[r²SCAN] Cs5KTi2O7 (space group P-1): formation energy = -2.40 eV/atom
[r2SCAN+rVV10] K3InSb2 (space group Ibam): formation energy = -0.56 eV/atom
[r2SCAN+U] rhombohedral CaUO4: formation energy = -3.44 eV/atom; vs measured: formation enthalpy = -2002.3 kJ/mol (298.15 K, solution calorimetry)
[r²SCAN] V2NH (space group R-3m): formation energy = -0.86 eV/atom
[r²SCAN] In2AsSe (space group P4/mmm): formation energy = -0.41 eV/atom
[r²SCAN] BaLa2Th(BO3)4 (space group P-1): formation energy = -3.29 eV/atom
[r²SCAN] Zr8Re (space group R-3): formation energy = -0.06 eV/atom
[r2SCAN+D4] LaBiTe (space group P4/nmm): formation energy = -1.43 eV/atom
[r²SCAN] Li2PdPt (space group P-6m2): formation energy = -0.53 eV/atom
[r²SCAN] RbHg2AlTe4 (space group P3_121): formation energy = -0.58 eV/atom
[r2SCAN+rVV10] Mg8O (space group F-43m): formation energy = -0.46 eV/atom
[HSE] SiF2 (space group Cmcm): formation energy = -2.56 eV/atom
[r2SCAN+U] Cu3Fe4AuO8 (space group R-3m): formation energy = -1.22 eV/atom
[r²SCAN] BaLaScZrO6 (space group P2_1): formation energy = -3.69 eV/atom
[r²SCAN] Mg2BeS3 (space group Imm2): formation energy = -1.45 eV/atom
[rev-vdW-DF2] SrZnOSe (space group R3m): formation energy = -1.88 eV/atom